EAM (force field) predicts that B20 PtAl (P213) has a lowest Γ-point phonon frequency excluding acoustic modes (imaginary reported as negative) of 46.69 cm^-1. PET-OMAD-S (machine-learned potential) gives trigonal MoN<sub>2</sub>Nb (P-3m1) a lowest Γ-point phonon frequency excluding acoustic modes (imaginary reported as negative) of 177.2 cm^-1. rev-vdW-DF2 gives trigonal SnTe<sub>2</sub> (P-3m1) a lowest Γ-point phonon frequency excluding acoustic modes (imaginary reported as negative) of 95.35 cm^-1. SevenNet-l3i5 (machine-learned potential) gives hexagonal CuNi<sub>5</sub>Ru (P-6m2) a lowest Γ-point phonon frequency excluding acoustic modes (imaginary reported as negative) of 25.14 cm^-1. LDA gives Zn3In (Pm-3m) a lowest Γ-point phonon frequency excluding acoustic modes (imaginary reported as negative) of 65.24 cm^-1. PBE gives Ru (+1.5% biaxial strain in the (10-10) plane) a lowest Γ-point phonon frequency excluding acoustic modes (imaginary reported as negative) of 176.5 cm^-1. PET-OMAD-S+D3(BJ) (machine-learned potential) gives tetragonal C<sub>4</sub>GeSi<sub>5</sub> (I-4) a lowest Γ-point phonon frequency excluding acoustic modes (imaginary reported as negative) of 208.1 cm^-1. PET-OMat-S (machine-learned potential) gives rhombohedral MoN<sub>5</sub>Ti<sub>4</sub> (R-3m) a lowest Γ-point phonon frequency excluding acoustic modes (imaginary reported as negative) of 106.6 cm^-1. r2SCAN predicts that orthorhombic Hg<sub>4</sub>STe<sub>3</sub> (Pmm2) has a lowest Γ-point phonon frequency excluding acoustic modes (imaginary reported as negative) of 10.68 cm^-1. PET-OMat-S (machine-learned potential) predicts that trigonal Co<sub>2</sub>GeNi<sub>2</sub>Si (P3m1) has a lowest Γ-point phonon frequency excluding acoustic modes (imaginary reported as negative) of 107.7 cm^-1. PBEsol predicts that hexagonal CaCdGeP<sub>2</sub> (P6<sub>3</sub>mc) (+2% uniaxial strain along [11-20]) has a lowest Γ-point phonon frequency excluding acoustic modes (imaginary reported as negative) of 33.45 cm^-1. r2SCAN predicts that monoclinic Bi<sub>3</sub>Li<sub>2</sub>NaS<sub>6</sub> (C2/m) (-1.5% biaxial strain in the (010) plane) has a lowest Γ-point phonon frequency excluding acoustic modes (imaginary reported as negative) of 45.77 cm^-1, an average electronic part of the relative permittivity of 8.392 and a polarization-averaged long-wavelength refractive index of 2.897.